{"formula": "orthorhombic Sb2S3", "case": "Li at the Sb position (Li_Sb), Wyckoff position 4c, coordinated by 6 S at an average distance of 2.84 Å", "xc": "DD-RSH-CAM", "shortest Li–S bond length, q = 0 [Å]": 2.45, "displacement of Li from the lattice site in charge state 0 [Å]": 0.38, "shortest Li–S bond length, q = -2 [Å]": 2.45, "displacement of Li from the lattice site in charge state -2 [Å]": 0.55}